freestanding (001)-oriented monoclinic ZrO₂ (P21/c) thin film with a thickness of 6 cation layers, at -3% biaxial strain, bare by HSE06 on r2SCAN+rVV10 geometries (remark: this method missed its lab check; the k-mesh can miss a band edge) → ionisation energy (from the bulk band edge, mean of both faces) 8.68 eV
otherwise H-covered Ge(110), band of the Si-H stretch of SiH3 bonded to Ge (one mode per cell) at the reacting site before the step SiH3* → SiH* + H2(g) (at two bonded surface atoms (Ge-SiH3 and Ge-H)), 1.4 nm² cell by rev-vdW-DF2 (remark: not checked against measurements) → infrared intensity (per cell, field normal to the surface) 0.1 km/mol
gas-phase electron-impact dissociative ionization CF₃SO₃H + e⁻ → CF₃SO₂⁺ (weakly bound complex) + OH + 2e⁻, parent molecule: trifluoromethanesulfonic acid by r2SCAN-D4//ωB97X-D3(BJ) (remark: not checked against measurements) → thermochemical threshold energy at 0 K 13.11 eV
a-InGaZnO₄ (low density, 5.53 g/cc), O atom (bonded to 2 In and 2 Ga; 3.70 Å from the defect) at interstitial H (charge -1; as H on metal; nearest metals Ga at 1.6 Å, Zn at 2.0 Å, Ga at 2.6 Å, Zn at 3.1 Å and In at 3.2 Å) by DFT (r2SCAN) (remark: such values missed their lab check; a learned potential made the glass; usually not the lowest form at this charge) → quadrupole coupling C_Q of ¹⁷O 4.15 MHz, field-gradient asymmetry η 0.36
the gas-phase reaction HfCl(NH2)3 → Hf(NH2)3 + Cl by a collision-limit estimate on ωB97M(2)//PBE0-D3(BJ) (remark: not checked against measurements) → log10 of an upper bound on the high-pressure rate constant in s⁻¹ (200 °C) -41.7, log10 of an upper bound on the high-pressure rate constant in s⁻¹ (300 °C) -31.5, log10 of an upper bound on the high-pressure rate constant in s⁻¹ (400 °C) -24.4
interstitial O in a non-crystalline In-Ga-Zn mixed oxide (In:Ga:Zn = 3:1:1 by moles of metal), at a site where it rests at charge 0 as a peroxide ion, with O bonded to In at 2.11 Å, In at 2.11 Å, and O bonded to Zn at 2.06 Å, In at 2.15 Å by HISS (remark: a learned potential made the glass; not checked against measurements, and a related check on crystals missed; a single hole may be bound too weakly; one site in one model; a lower form of another sort isn't counted) → effective correlation energy U -2.05 eV
β-Ga2O3 (space group C2/m), C on O's site, charge +1, spin 1/2, on the O site with 3 Ga at a mean 1.87 Å, about Cs symmetry, nucleus: Ga with 5 O at 1.90 to 2.07 Å, 2.99 Å from the atom with the most spin by DD-PBE0 on HSE06 geometries (remark: this charge is never the stable one) → quadrupole coupling eQVzz/h of ⁶⁹Ga 24.5 MHz, net spin on the atom (in its Voronoi cell) 0.004 electrons
gas-phase dissociative electron attachment e⁻ + Al(iBu)Cl2 → AlCl2 + iBu⁻ by r2SCAN-D4//ωB97X-D3(BJ) (remark: not checked against measurements) → thermochemical threshold energy at 0 K 3.20 eV
the gas-phase ion-pair formation e⁻ + MoSCl2 → MoSCl⁺ + Cl⁻ + e⁻ by ωB97M-V//ωB97X-D3(BJ) (remark: not checked against measurements) → thermochemical threshold energy at 0 K 8.78 eV
Ba-substituted Ruddlesden-Popper Sr₂TiO₄ (4 Ba on Sr sites per 4 f.u.), lowest arrangement found, stress-free, space group P4/nmm, the ideal Ruddlesden-Popper cell's axes a ≤ b by DFT (PBEsol) (remark: the same calculation in PBEsol on the r2SCAN+rVV10 structure missed its lab check) → optical permittivity along a 5.25, optical permittivity along b 5.25, optical permittivity along c 4.94
hydroxylated tetragonal SrTiO3(001), SrO-ended, with 3.3 OH that bridge two Sr and 3.3 lattice OH per nm², band of the O-H stretch of OH bonded to two Sr (4 modes per cell), 1.2 nm² cell by r2SCAN+rVV10 (remark: such values missed their lab check in r2SCAN+rVV10; the real surface's full reconstruction is left out) → harmonic wavenumber (intensity-weighted mean) 3842 cm-1, anharmonic wavenumber (Morse estimate) 3654 cm-1, harmonic wavenumber with D in place of H 2797 cm-1
gaseous Ni(acac)2, name: bis(acetylacetonato)nickel by binary-encounter-Bethe (BEB) theory on Hartree-Fock orbitals with an ωB97M-V threshold (remark: not checked against measurements; its ionization threshold is unsure; Hartree-Fock's electronic state may differ from DFT's; a ground state's spin is unsure; spin-contaminated) → total electron-impact ionization cross section at 70 eV 28.5 Å², total electron-impact ionization cross section at 100 eV 29.0 Å², total electron-impact ionization cross section at 200 eV 24.6 Å², total electron-impact ionization cross section at 500 eV 15.3 Å², total electron-impact ionization cross section at 1000 eV 9.55 Å²
one Ca atom on a perfect InSe monolayer without a substrate by rev-vdW-DF2 on r2SCAN+rVV10 geometries (remark: not checked against measurements; may not be converged) → barrier to pass through the sheet from its deepest site 2.05 eV
amorphous silicon oxycarbide with 9% C and no H (modelled as Si42C10O64), reaction Si-C + H2 → Si-H + H-C of one molecule with one Si-C bond, at one 1.89 Å bond picked as typical, with the attacked Si bonded to 2 O and 2 C, and the leaving C to 4 Si at angles of 84°, 103° and 112° to the bond by r2SCAN+rVV10 (remark: the glass is a bond-switching model; other bonds change too) → zero-point correction to the transition-state energy (relative to the free gas and the empty glass) 0.16 eV
amorphous In-Ga-Zn oxide (In:Ga:Zn = 1:3:6), Ga atom (bonded to 4 O; 3.54 Å from the defect) at an O vacancy holding one H (charge +1; as H on metal; the missing O was bonded to 2 Ga and 1 Zn; nearest metals Ga at 1.8 Å, Zn at 2.3 Å, Ga at 2.3 Å, Zn at 3.1 Å and Ga at 3.1 Å) by HSE06 on r2SCAN geometries (remark: such values missed their lab check; a learned potential made the glass) → quadrupole coupling C_Q of ⁷¹Ga 14.4 MHz
transition state 2 for aqueous-phase rupture of the Ge–O bond by H₂O in a GeCl(OH)₂-OGeH₃ cluster representing GeO₂, 3 further explicit waters, in pure water, associative path; at this point: H transfer by ωB97M-V/SMD//B3LYP-D4 → Ge-O Wiberg bond order (bond to the leaving group) 0.73, intrinsic atomic orbital charge on the central Ge 1.62 e, intrinsic atomic orbital charge on the leaving O -0.92 e
perovskite-type NaNbO₃, stress-free, space group R3c, pseudocubic axes a ≤ b ≤ c by DFT (PBEsol) (remark: not checked against measurements; functionals give different space groups; the cell is polar, so this may be a frozen ferroelectric's response) → ionic polarization from formal charges 35.2 μC/cm²
two-atom system of uncharged Ti and Cd in free space, lowest electronic state found, head-on collision, by centre-of-mass energy by scalar-relativistic ωB97M-V (remark: not checked against measurements) → distance of closest approach (at 1000 eV) 0.602 Å, distance of closest approach (at 3000 eV) 0.4153 Å
alumina (space group R3̄c, No. 167), (101̄0) cleavage, corundum-type structure, cut between atomic planes 1.15 Å apart, with O outermost on both sides by DFT (r2SCAN) → traction (at a rigid opening of 1.05 Å) 39.8 GPa, traction (at a rigid opening of 1.4 Å) 26.3 GPa, traction (at a rigid opening of 1.9 Å) 13.4 GPa, traction (at a rigid opening of 2.6 Å) 5.02 GPa, traction (at a rigid opening of 3.6 Å) 1.22 GPa
CHCHCHCHCO adsorbed on Co(0001) by rev-vdW-DF2 (remark: this method missed its lab check) → formation energy (against CH4(g), H2O(g) and H2(g)) 5.16 eV
two-atom system of uncharged K and I in free space, lowest electronic state found, head-on collision, by centre-of-mass energy by scalar-relativistic PBE0 (remark: not checked against measurements) → distance of closest approach (at 1000 eV) 0.605 Å, distance of closest approach (at 3000 eV) 0.4109 Å
β-ZrF4(-111), reaction Zr* + CO(g) → Zr(CO)* at a top Zr atom (originally bonded to 6 F), 1.80 nm² cell by rev-vdW-DF2//r2SCAN+rVV10 (remark: not checked against measurements) → reaction energy of the ligand's uptake -0.16 eV
a-Si₃N₄ slab terminated by NH₂ (4.3 nm⁻²) and NH (4.3 nm⁻²), reaction N-H* + AlMe3 → N-AlMe2* + CH4 (AlMe3 = trimethylaluminium), 1.16 nm² cell by rev-vdW-DF2//r2SCAN+rVV10 (remark: not checked against measurements; its edge-sharing tetrahedra may be unusually reactive; one patch of a glass that a learned potential made; the slab has a lower form) → reaction energy (from the separated reactants to the adsorbed products) -1.50 eV, reaction energy (from the separated reactants to the separated products) -1.34 eV, reaction energy (from the separated reactants to the separated products, with the surface annealed) -2.15 eV, desorption energy of the gaseous product 0.15 eV
amorphous oxide with a metal composition of In:Ga:Zn = 2:2:1, O atom (bonded to 2 Ga and 2 Zn; to 2 Ga and 1 Zn without the defect; 2.36 Å from the defect) at interstitial H (charge +1; as a hydroxyl; nearest metals Zn at 2.4 Å, In at 2.4 Å, Zn at 2.6 Å, Ga at 2.7 Å and Zn at 2.9 Å) by LAK on r2SCAN geometries (remark: such values missed their lab check; a learned potential made the glass) → quadrupole coupling C_Q of ¹⁷O 1.38 MHz